Calculations on ZnTe (P6422) (-3.6% biaxial strain in the (11-20) plane) with PET-MAD-S 1.6 (machine-learned potential) yield a strain energy of 22.95 meV/atom and a mean in-plane normal stress in the tension-positive convention of -3.973 GPa.

Calculations on In₄BAs₃Sb₂ (R3m, No. 160) (+1% biaxial strain in the (11-20) plane) with DFT-r2SCAN yield a strain energy of 1.732 meV/atom and a mean in-plane normal stress in the tension-positive convention of 1.093 GPa.